First-principles data

When a (110)-oriented cubic MgPtIn surface (F-43m) (slab thickness = 11.1 Å) is calculated with DFT-HSE06, the work function is 4.00 eV.